formula & symmetry & case & theory & net spin on the atom (in its Voronoi cell) [electrons] \\
\hline
monoclinic hafnium(IV) oxide & P2$_1$/c & W$_\text{Hf}$–Si$_\text{Hf}$ center, charge 0, spin 1, about C1 symmetry, nucleus: Hf with 7 O at 2.03 to 2.30 Å, 3.32 Å from the atom with the most spin & DD-PBE0 on HSE06 geometries & 0.004 \\